First-principles data

compound & case & functional & remark & electric quadrupole coupling constant C_Q of the O-17 nucleus [MHz] \\
\hline
a-InGaZnO4 & O atom (bonded to 2 In and 1 Zn; 3.65 Å from the defect) at an O vacancy (charge +2; the missing O was bonded to 2 In and 1 Zn; nearest metals Zn at 2.1 Å, In at 2.2 Å, In at 2.4 Å, Ga at 3.1 Å and Ga at 3.4 Å) & HSE06 on r2SCAN geometries & such values missed their lab check; a learned potential made the glass & 4.26 \\
amorphous In-Ga-O with In:Ga = 1:1 & O atom (bonded to 2 In and 1 Ga; 2.60 Å from the defect) at interstitial H (charge -1; as H on metal; nearest metals Ga at 1.6 Å, In at 1.8 Å, Ga at 3.3 Å, In at 3.3 Å and In at 3.5 Å) & LAK on r2SCAN geometries & such values missed their lab check; a learned potential made the glass; usually not the lowest form at this charge; includes a lasting rearrangement of the glass & 5.52 \\
amorphous mixed oxide of indium, gallium and zinc in the atomic proportions 10:1:1 & O atom (bonded to 3 In; 3.72 Å from the defect) at interstitial H (charge -1; as H on metal; nearest metals In at 1.8 Å, In at 1.8 Å, In at 3.2 Å, In at 3.3 Å and In at 3.5 Å) & HSE06 on r2SCAN geometries & such values missed their lab check; a learned potential made the glass; usually not the lowest form at this charge; includes a lasting rearrangement of the glass & 5.68 \\
amorphous In-Zn-O with In:Zn = 2:1 & O atom (bonded to 4 In; 3.18 Å from the defect) at an O vacancy (charge 0; the missing O was bonded to 3 In; nearest metals In at 1.4 Å, In at 2.1 Å, In at 2.4 Å, In at 3.3 Å and In at 3.3 Å) & HSE06 on r2SCAN geometries & such values missed their lab check; a learned potential made the glass & -2.01 \\